DFT results

| crystal | space group | functional | result |
|---|---|---|---|
| WTe$_{2}$ | P2$_{1}$/m, monoclinic | r2SCAN+rVV10 | energy of exfoliation 21.1 meV/Å^2; E$_{exf}$ per atom 77 meV/atom; single-layer electronic density of states at the Fermi energy 0.13 per eV per atom; single-layer band overlap 0.06 eV; monolayer work function 4.63 eV |
| SnTe$_{2}$S$_{6}$ | C2/m, monoclinic | r2SCAN+rVV10 | energy of exfoliation 16.9 meV/Å^2; E$_{exf}$ per atom 70 meV/atom; single-layer ionisation potential 6.09 eV |
| Gd$_{2}$SnI$_{2}$ | P$\bar{3}$m1, trigonal | r2SCAN+rVV10 | energy of exfoliation 12.9 meV/Å^2; E$_{exf}$ per atom 43 meV/atom; exfoliation energy relative to a lower-energy bulk stacking 13.3 meV/Å^2 |
| TiSnF$_{6}$ | P2/c, monoclinic | r2SCAN+rVV10 | energy of exfoliation 17.2 meV/Å^2; E$_{exf}$ per atom 49 meV/atom; single-layer ionisation potential 7.79 eV |
| Pd$_{2}$PtSe$_{6}$ | C2/m, monoclinic | r2SCAN+rVV10 | energy of exfoliation 20.7 meV/Å^2; E$_{exf}$ per atom 81 meV/atom; exfoliation energy relative to a lower-energy bulk stacking 26.3 meV/Å^2 |
| NaOH·H2O | Pbca | r2SCAN+rVV10 | energy of exfoliation 22.3 meV/Å^2; E$_{exf}$ per atom 34 meV/atom; single-layer ionisation potential 5.97 eV; E$_{vac}$ − E$_{CBM}$ (monolayer) 0.98 eV |
| CrSbTe$_{4}$ | C2/m, monoclinic | r2SCAN+rVV10 | energy of exfoliation 20.4 meV/Å^2; E$_{exf}$ per atom 100 meV/atom; exfoliation energy of the unrelaxed monolayer 26.3 meV/Å^2; exfoliation energy relative to a lower-energy bulk stacking 21.6 meV/Å^2; single-layer electronic density of states at the Fermi energy 0.26 per eV per atom |
| PtS2Cl2 | C2/m | r2SCAN+rVV10 | energy of exfoliation 18.2 meV/Å^2; E$_{exf}$ per atom 57 meV/atom; single-layer ionisation potential 7.07 eV |
| AuZnBi | R$\bar{3}$m, rhombohedral | r2SCAN+rVV10 | energy of exfoliation 56.2 meV/Å^2; E$_{exf}$ per atom 147 meV/atom; single-layer electronic density of states at the Fermi energy 0.46 per eV per atom; monolayer work function 4.34 eV; single-layer thickness (outermost atoms, center to center) 6.39 Å |
| GeTaF$_{7}$ | P2$_{1}$, monoclinic | r2SCAN+rVV10 | energy of exfoliation 24.1 meV/Å^2; E$_{exf}$ per atom 64 meV/atom; exfoliation energy of the unrelaxed monolayer 34.8 meV/Å^2 |
| ZrTeS4 | C2/m | r2SCAN+rVV10 | energy of exfoliation 17.1 meV/Å^2; E$_{exf}$ per atom 70 meV/atom; single-layer ionisation potential 6.21 eV |
| Nb2PtSe2S4 | C2/m | r2SCAN+rVV10 | energy of exfoliation 23.1 meV/Å^2; E$_{exf}$ per atom 78 meV/atom; single-layer electronic density of states at the Fermi energy 0.14 per eV per atom; monolayer work function 5.42 eV; single-layer thickness (outermost atoms, center to center) 3.54 Å |
| C7H4N3OTl | P-1 | r2SCAN+rVV10 | energy of exfoliation 16.1 meV/Å^2; E$_{exf}$ per atom 17 meV/atom; single-layer ionisation potential 4.54 eV |
| FePdTe$_{4}$ | P2/m, monoclinic | r2SCAN+rVV10 | energy of exfoliation 32.7 meV/Å^2; E$_{exf}$ per atom 149 meV/atom; single-layer electronic density of states at the Fermi energy 0.24 per eV per atom; single-layer band overlap 0.13 eV; monolayer work function 4.78 eV |
| InSe | R3m, rhombohedral | r2SCAN+rVV10 | energy of exfoliation 15.2 meV/Å^2; E$_{exf}$ per atom 53 meV/atom; single-layer ionisation potential 6.27 eV; E$_{vac}$ − E$_{CBM}$ (monolayer) 4.20 eV |
| GdH$_{2}$Cl | R$\bar{3}$m, rhombohedral | r2SCAN+rVV10 | energy of exfoliation 14.2 meV/Å^2; E$_{exf}$ per atom 21 meV/atom; single-layer ionisation potential 5.80 eV; E$_{vac}$ − E$_{CBM}$ (monolayer) 3.94 eV |